{"formula": "clean Cu(111) surface", "case": "reaction Ru(EtCp)2 → Ru(EtCp)* + EtCp* (Ru(EtCp)2 = bis(ethylcyclopentadienyl)ruthenium) at a full inhibitor layer of imidazole (bound by imidazole → C3H3N2* + ½ H2; 6.1 per nm²), less one molecule per cell,, at a gas pressure of 10 Pa, in a 1.48 nm² simulation cell", "xc": "transition-state theory on r2SCAN+rVV10", "remark": "not checked against measurements; a surface atom is drawn up, over an unknown barrier; from a constrained structure, not a true saddle; its electronic state is in doubt; the final products' energy is unknown; with estimated vibrations", "base-10 logarithm of the per-site net rate in s⁻¹ at 150 °C, assuming no competing reactions": -48.4, "base-10 logarithm of the per-site net rate in s⁻¹ at 250 °C, assuming no competing reactions": -39.3, "base-10 logarithm of the per-site net rate in s⁻¹ at 350 °C, assuming no competing reactions": -33.0}
{"formula": "amorphous HfO2 with 6.7×10¹⁴ OH/cm²", "case": "reaction Hf(NMe2)4 → HfC8H24N4(H)* (in which the surface's O-H bond parts, with what it took from the surface in brackets; Hf(NMe2)4 = tetrakis(dimethylamido)hafnium) at a full inhibitor layer of CF3C2H4SH (bound by CF3C2H4SH + OH* → C3H4SF3* + H2O; 3.3 per nm²), at a gas pressure of 10 Pa, in a 1.19 nm² simulation cell", "xc": "transition-state theory on ωB97M-V//r2SCAN+rVV10", "remark": "not checked against measurements; from a constrained structure, not a true saddle; one patch of a glass that a learned potential made; the product can fall back, so it assumes a further step that takes 1 s; with estimated vibrations", "base-10 logarithm of the per-site net rate in s⁻¹ at 150 °C, assuming no competing reactions": -3.4, "base-10 logarithm of the per-site net rate in s⁻¹ at 250 °C, assuming no competing reactions": -6.7, "base-10 logarithm of the per-site net rate in s⁻¹ at 350 °C, assuming no competing reactions": -9.0}
{"formula": "amorphous SiO2 with 4.1×10¹⁴ OH/cm²", "case": "reaction O-[C6H15Si]* + HfCl4 → O-HfCl3* + [C6H15Si]Cl at a full inhibitor layer of (tert-butyl)(dimethylamino)dimethylsilane (bound by SiMe2(tBu)(NMe2) + H* → SiC6H15* + C2H7N; 2.1 per nm²), at a gas pressure of 10 Pa, in a 1.45 nm² simulation cell", "xc": "transition-state theory on HSE06-D3(BJ)//r2SCAN+rVV10", "remark": "not checked against measurements; one patch of a glass that a learned potential made; the slab has a lower form; with estimated vibrations", "base-10 logarithm of the per-site net rate in s⁻¹ at 150 °C, assuming no competing reactions": -20.2, "base-10 logarithm of the per-site net rate in s⁻¹ at 250 °C, assuming no competing reactions": -16.5, "base-10 logarithm of the per-site net rate in s⁻¹ at 350 °C, assuming no competing reactions": -13.9}
{"formula": "wurtzite-phase ZnO(0001) hydroxylated to a coverage of 5.6 bridge-bonded OH per nm²", "case": "reaction [C6H6N]* + Ru(EtCp)2 → EtCp* + [C6H6N]Ru(EtCp) (Ru(EtCp)2 = bis(ethylcyclopentadienyl)ruthenium) at a full inhibitor layer of aniline (bound by aniline + OH* → C6H6N* + H2O; 4.9 per nm²), at a gas pressure of 10 Pa, in a 1.44 nm² simulation cell", "xc": "transition-state theory on r2SCAN+rVV10", "remark": "not checked against measurements; a surface atom is drawn up, over an unknown barrier; from a constrained structure, not a true saddle; the final products' energy is unknown; the polar slab has an unscreened field; with estimated vibrations", "base-10 logarithm of the per-site net rate in s⁻¹ at 150 °C, assuming no competing reactions": -62.0, "base-10 logarithm of the per-site net rate in s⁻¹ at 250 °C, assuming no competing reactions": -50.3, "base-10 logarithm of the per-site net rate in s⁻¹ at 350 °C, assuming no competing reactions": -42.3}
{"formula": "bare Mo(110)", "case": "reaction MoCl5 → MoCl4* + Cl* at a full inhibitor layer of pinacolborane (bound by HBpin → BC6H12O2* + ½ H2; 2.6 per nm²), less one molecule per cell,, 1.54 nm² cell, gas at 10 Pa", "xc": "transition-state theory on r2SCAN+rVV10", "remark": "not checked against measurements; an upper limit; other bonds change too; with estimated vibrations", "base-10 logarithm of the per-site net rate in s⁻¹ at 250 °C, assuming no competing reactions": 4.1, "base-10 logarithm of the per-site net rate in s⁻¹ at 400 °C, assuming no competing reactions": 4.1, "base-10 logarithm of the per-site net rate in s⁻¹ at 550 °C, assuming no competing reactions": 4.0}
{"formula": "Cu2O(100) with 5.6 bridging OH per nm² (a model of copper's native oxide), carrying the product of O-H* + MoO2(acac)2 → O-MoO2(acac)* + Hacac", "case": "reaction MoO2(acac)* + H2 → MoHO(OH)(acac)*, at a gas pressure of 10 Pa, in a 1.43 nm² simulation cell", "xc": "transition-state theory on optB88-vdW//r2SCAN+rVV10", "remark": "not checked against measurements; the precursor's own reaction is doubtful; the product can fall back, so it assumes a further step that takes 1 s; with estimated vibrations", "base-10 logarithm of the per-site net rate in s⁻¹ at 150 °C, assuming no competing reactions": -16.0, "base-10 logarithm of the per-site net rate in s⁻¹ at 250 °C, assuming no competing reactions": -15.1, "base-10 logarithm of the per-site net rate in s⁻¹ at 350 °C, assuming no competing reactions": -14.5, "base-10 logarithm of the per-site net rate in s⁻¹ at 450 °C, assuming no competing reactions": -14.0}
{"formula": "bare W(110)", "case": "reaction MoO2(acac)2 → MoO(acac)2* + O* (MoO2(acac)2 = bis(acetylacetonato)dioxomolybdenum) at a full inhibitor layer of butanethiol (bound by BuSH → C4H9S* + ½ H2; 6.1 per nm²), less one molecule per cell,, 1.48 nm² cell, gas at 10 Pa", "xc": "transition-state theory on optB88-vdW//r2SCAN+rVV10", "remark": "not checked against measurements; from a constrained structure, not a true saddle; the inhibitors move aside, over an unknown barrier; the product can fall back, so it assumes a further step that takes 1 s; the reference layer relaxed to a lower form; the top may be a constrained point on the way into the layer; with estimated vibrations", "base-10 logarithm of the per-site net rate in s⁻¹ at 150 °C, assuming no competing reactions": -35.2, "base-10 logarithm of the per-site net rate in s⁻¹ at 250 °C, assuming no competing reactions": -32.2, "base-10 logarithm of the per-site net rate in s⁻¹ at 350 °C, assuming no competing reactions": -30.1}
{"formula": "amorphous Al2O3 with 7.2×10¹⁴ OH/cm²", "case": "reaction O-H* + MoCl5 → O-MoCl4* + HCl at a full inhibitor layer of phenylphosphonic acid (bound by PhPO3H2 + OH* → PC6H6O3* + H2O; 3.6 per nm²), at a gas pressure of 10 Pa, in a 1.11 nm² simulation cell", "xc": "transition-state theory on HSE06-D3(BJ)//r2SCAN+rVV10", "remark": "not checked against measurements; a higher saddle may lie on the way; one patch of a glass that a learned potential made; other bonds change too; the slab has a lower form; with estimated vibrations", "base-10 logarithm of the per-site net rate in s⁻¹ at 250 °C, assuming no competing reactions": -29.4, "base-10 logarithm of the per-site net rate in s⁻¹ at 400 °C, assuming no competing reactions": -23.4, "base-10 logarithm of the per-site net rate in s⁻¹ at 550 °C, assuming no competing reactions": -19.6}
{"formula": "clean Ru(0001) surface", "case": "reaction SiH2(NEt2)2 → SiH(NEt2)2* + H* (SiH2(NEt2)2 = bis(diethylamino)silane) at a full inhibitor layer of butanethiol (bound by BuSH → C4H9S* + ½ H2; 5.7 per nm²), less one molecule per cell,, at a gas pressure of 10 Pa, in a 1.57 nm² simulation cell", "xc": "transition-state theory on optB88-vdW//r2SCAN+rVV10", "remark": "not checked against measurements; an unconfirmed saddle; assumes that the H is carried off; with estimated vibrations", "base-10 logarithm of the per-site net rate in s⁻¹ at 150 °C, assuming no competing reactions": -12.1, "base-10 logarithm of the per-site net rate in s⁻¹ at 250 °C, assuming no competing reactions": -10.5, "base-10 logarithm of the per-site net rate in s⁻¹ at 350 °C, assuming no competing reactions": -9.3}
{"formula": "bare C54 TiSi2(001) surface", "case": "reaction Hf(NMe2)4 → C8H23HfN4* + H* (by C-H scission; Hf(NMe2)4 = tetrakis(dimethylamido)hafnium) at a full inhibitor layer of ethanol (bound by EtOH → C2H5O* + H*; 5.1 per nm²), less one molecule per cell,, at a gas pressure of 10 Pa, in a 1.57 nm² simulation cell", "xc": "transition-state theory on optB88-vdW//r2SCAN+rVV10", "remark": "not checked against measurements; a lower path may exist; a product has no bond to the surface, and might desorb; assumes that the H is carried off; the inhibitors move aside, over an unknown barrier; the slab has a lower form; with estimated vibrations", "base-10 logarithm of the per-site net rate in s⁻¹ at 150 °C, assuming no competing reactions": -16.7, "base-10 logarithm of the per-site net rate in s⁻¹ at 250 °C, assuming no competing reactions": -14.9, "base-10 logarithm of the per-site net rate in s⁻¹ at 350 °C, assuming no competing reactions": -13.7}
{"formula": "4H-SiC(0001) surface with each outermost Si atom capped by a single H", "case": "reaction Si-H* + Hf(OtBu)4 → Si-Hf(OtBu)3* + tBuOH (Hf(OtBu)4 = tetrakis(tert-butoxo)hafnium), at a gas pressure of 10 Pa, in a 1.56 nm² simulation cell", "xc": "transition-state theory on ωB97M-V//r2SCAN+rVV10", "remark": "r2SCAN+rVV10 missed its lab check on sticking probabilities; from a constrained structure, not a true saddle; on the hexagonally stacked one of this polytype's two terraces; with estimated vibrations", "base-10 logarithm of the per-site net rate in s⁻¹ at 150 °C, assuming no competing reactions": -23.2, "base-10 logarithm of the per-site net rate in s⁻¹ at 250 °C, assuming no competing reactions": -20.0, "base-10 logarithm of the per-site net rate in s⁻¹ at 350 °C, assuming no competing reactions": -17.8, "base-10 logarithm of the per-site net rate in s⁻¹ at 450 °C, assuming no competing reactions": -16.2}
{"formula": "bare TiN(100) surface", "case": "reaction MoCl5 → MoCl4* + Cl* at a full inhibitor layer of p-toluidine (bound by toluidine → C7H8N* + ½ H2; 5.6 per nm²), less one molecule per cell,, at a gas pressure of 10 Pa, in a 1.78 nm² simulation cell", "xc": "transition-state theory on rev-vdW-DF2//r2SCAN+rVV10", "remark": "not checked against measurements; each molecule is taken to wait as the bound ion; from a constrained structure, not a true saddle; the adsorbed precursor is ionized, so this holds only at about one per cell; the product can fall back, so it assumes a further step that takes 1 s; the top may be a constrained point on the way into the layer; with estimated vibrations", "base-10 logarithm of the per-site net rate in s⁻¹ at 250 °C, assuming no competing reactions": -20.8, "base-10 logarithm of the per-site net rate in s⁻¹ at 400 °C, assuming no competing reactions": -19.5, "base-10 logarithm of the per-site net rate in s⁻¹ at 550 °C, assuming no competing reactions": -18.6}